Computed values

WZ aluminum arsenide, +3% biaxial strain in the (0001) plane
functional: MACE-MPA-0+D3(BJ) (machine-learned potential)
strain energy: 20.87 meV atom⁻¹
avg. in-plane stress (+ = tension): 4.696 GPa

trigonal CoPd in P3m1, No. 156, +1.2% uniaxial strain along [0001]
functional: EAM (force field)
strain energy: 1.128 meV atom⁻¹
σ_uniaxial (tensile > 0): 2.294 GPa

hexagonal GdCu₅, +1% uniaxial strain along [11-20]
functional: SevenNet-0 (machine-learned potential)
strain energy: 0.418 meV atom⁻¹
σ_uniaxial (tensile > 0): 0.883 GPa

cubic Ba₂ZrSnO₆ in Fm-3m, No. 225, +3.6% shear strain between [001] and [110]
functional: rigid-ion Morse (force field)
strain energy: 5.243 meV atom⁻¹
σ_shear: 3.242 GPa

tetragonal Ga₂AlPAs₂ in I-4m2, No. 119, +2% biaxial strain in the (001) plane
functional: PBE
strain energy: 5.992 meV atom⁻¹
avg. in-plane stress (+ = tension): 2.140 GPa

orthorhombic Pt₃Ag in Cmmm, No. 65, -1% uniaxial strain along [001]
functional: EAM (force field)
strain energy: 0.987 meV atom⁻¹
σ_uniaxial (tensile > 0): -2.128 GPa

PdCoO₂ delafossite, +2.4% uniaxial strain along [11-20], other dimensions held
functional: PET-OMAD-S (machine-learned potential)
strain energy: 5.753 meV atom⁻¹
σ_uniaxial (tensile > 0): 7.430 GPa

tetragonal Li₅AgO₂S in P4/mmm, No. 123, -1.5% uniaxial strain along [100]
functional: PBEsol
strain energy: 1.022 meV atom⁻¹
σ_uniaxial (tensile > 0): -1.443 GPa

cubic potassium tantalate, +2.4% biaxial strain in the (111) plane
functional: PBE
strain energy: 15.13 meV atom⁻¹
avg. in-plane stress (+ = tension): 7.929 GPa

rhombohedral Tl₈C₄Te₂SeS in R3m, No. 160, +1% biaxial strain in the (11-20) plane
functional: PET-OMat-S+D3(BJ) (machine-learned potential)
strain energy: 1.546 meV atom⁻¹
avg. in-plane stress (+ = tension): 0.973 GPa

monoclinic GeSi₃O₈ in P2/m, No. 10, +2% biaxial strain in the (001) plane
functional: rigid-ion Morse (force field)
strain energy: 12.26 meV atom⁻¹
avg. in-plane stress (+ = tension): 11.13 GPa

orthorhombic MgFeCr₄O₈ in Imm2, No. 44, +1.5% uniaxial strain along [100], other dimensions held
functional: SevenNet-0 (machine-learned potential)
remark: doubtful
strain energy: 1.625 meV atom⁻¹
σ_uniaxial (tensile > 0): 3.166 GPa

ScGaGeSiO7 in P1, -3% biaxial strain in the (001) plane, other dimensions held
functional: MACE-MPA-0 (machine-learned potential)
strain energy: 21.98 meV atom⁻¹
avg. in-plane stress (+ = tension): -10.63 GPa

hexagonal KSrCO₃F in P-6m2, No. 187, +2% biaxial strain in the (0001) plane
functional: PBEsol
strain energy: 4.620 meV atom⁻¹
avg. in-plane stress (+ = tension): 2.241 GPa

indium arsenide (InAs), +1.5% biaxial strain in the (110) plane
functional: PBEsol+D3(BJ)-ATM
strain energy: 4.153 meV atom⁻¹
avg. in-plane stress (+ = tension): 1.627 GPa

Co8Si3Ge in Pm, +0.5% biaxial strain in the (001) plane
functional: MACE-MPA-0 (machine-learned potential)
strain energy: 0.579 meV atom⁻¹
avg. in-plane stress (+ = tension): 1.681 GPa

Na2H3CO4F in P21/m, +1% biaxial strain in the (010) plane
functional: SevenNet-0 (machine-learned potential)
strain energy: 0.599 meV atom⁻¹
avg. in-plane stress (+ = tension): 0.877 GPa

cubic Ba₂SnTiO₆ in Fm-3m, No. 225, +2% uniaxial strain along [001]
functional: PBEsol
strain energy: 3.599 meV atom⁻¹
σ_uniaxial (tensile > 0): 4.405 GPa

trigonal Hf₃ZrNb₂N₆ in P3m1, No. 156, -2% biaxial strain in the (0001) plane
functional: PET-MAD-S 1.6 (machine-learned potential)
strain energy: 8.311 meV atom⁻¹
avg. in-plane stress (+ = tension): -5.625 GPa

tetragonal potassium hexabromostannate, +1% uniaxial strain along [100]
functional: MACE-MPA-0 (machine-learned potential)
strain energy: 0.090 meV atom⁻¹
σ_uniaxial (tensile > 0): 0.077 GPa

pilsenite (Bi₄Te₃) in R-3m, No. 166, +3% biaxial strain in the (0001) plane, other dimensions held
functional: GFN1-xTB (tight binding)
strain energy: 23.73 meV atom⁻¹
avg. in-plane stress (+ = tension): 3.678 GPa

CsCl-type ruthenium monosilicide, -1% biaxial strain in the (001) plane
functional: PBE
strain energy: 4.426 meV atom⁻¹
avg. in-plane stress (+ = tension): -5.705 GPa

triclinic lithium ditungstate (Li₂W₂O₇) in P-1, No. 2, +1% biaxial strain in the (001) plane
functional: r²SCAN
strain energy: 0.770 meV atom⁻¹
avg. in-plane stress (+ = tension): 1.272 GPa

dhcp silver, -1.2% biaxial strain in the (0001) plane
functional: GFN1-xTB (tight binding)
strain energy: 2.346 meV atom⁻¹
avg. in-plane stress (+ = tension): -1.726 GPa

orthorhombic disilicon dinitride oxide (Si₂N₂O) in Cmc2₁, No. 36, -1% uniaxial strain along [100]
functional: PET-OMat-S (machine-learned potential)
strain energy: 1.128 meV atom⁻¹
σ_uniaxial (tensile > 0): -2.898 GPa

tetragonal MgZnO₂ in P-4m2, No. 115, +1.8% shear strain between [100] and [001]
functional: PET-OMAD-S (machine-learned potential)
strain energy: 0.787 meV atom⁻¹
σ_shear: 1.176 GPa

trigonal Te in P3121, -0.75% biaxial strain in the (0001) plane
functional: SevenNet-l3i5+D3(BJ) (machine-learned potential)
strain energy: 0.225 meV atom⁻¹
avg. in-plane stress (+ = tension): -0.139 GPa

Sn2CSi in P3m1, +2.4% uniaxial strain along [0001]
functional: PET-OMat-S (machine-learned potential)
strain energy: 4.597 meV atom⁻¹
σ_uniaxial (tensile > 0): 2.730 GPa

orthorhombic TaNbP₂ in Imm2, No. 44, +1% uniaxial strain along [100]
functional: PBEsol
strain energy: 1.033 meV atom⁻¹
σ_uniaxial (tensile > 0): 2.215 GPa

ZrS2, sheet, +2% biaxial strain in its plane
functional: r²SCAN
strain energy: 8.541 meV atom⁻¹
average in-plane stress (tensile positive): 1.808 N/m

monoclinic Fe₂Pt₂PdNi in Cm, No. 8, +1.2% uniaxial strain along [100]
functional: EAM (force field)
strain energy: 0.504 meV atom⁻¹
σ_uniaxial (tensile > 0): 1.108 GPa

Mo4Re in C2/m, +1% biaxial strain in the (001) plane
functional: PET-OMat-S (machine-learned potential)
strain energy: 3.949 meV atom⁻¹
avg. in-plane stress (+ = tension): 4.022 GPa